{"compound": "Al1 Lu2 O6 Sc1", "space_group": "C2/m, no. 12", "method": "DFT-r2SCAN", "conduction-band effective mass [m_0]": 0.62}
{"compound": "TiMo2Si3Ge3", "space_group": "C2", "system": "+2.4% uniaxial strain along [010]", "method": "MS2", "density of states N(E) averaged over approximately EF ± 0.2 eV [states/eV per atom]": 0.352}
{"compound": "Bi1 O4 Sc7 Te8", "space_group": "I4mm, no. 107", "method": "DFT-HSE06", "remark": "doubtful: it includes the strain energy of another functional's geometry", "E_f [eV atom⁻¹]": -1.80}
{"compound": "Ca2 Pt1 Rh3", "space_group": "R-3m, no. 166", "method": "r²SCAN-L", "average volume per atom [Å3/atom]": 18.1}
{"compound": "As2 Fe3 O8", "space_group": "P-1, no. 2", "system": "(001) biaxial strain, ε = +1%", "method": "HISS", "maximum site-projected spin moment [μB]": 3.564}
{"compound": "S3 Zr2", "space_group": "C2/m, no. 12", "system": "-1.5% [100] uniaxial strain", "method": "AM05", "calculated energy gap [eV]": 0.00}
{"compound": "Fe1 Ni9 Zn2", "space_group": "P4/mmm, no. 123", "system": "at a pressure of 7.5 GPa", "method": "MGGAC", "density of states N(E) averaged over approximately EF ± 0.4 eV [states/eV per atom]": 0.638, "DOS spin polarization near EF [%]": -48.99, "maximum site-projected spin moment [μB]": 3.154}
{"compound": "ordered In0.875Ga0.125As0.5P0.5", "space_group": "Pm, no. 6", "method": "DFT-r2SCAN", "conduction-band effective mass [m_0]": 0.04}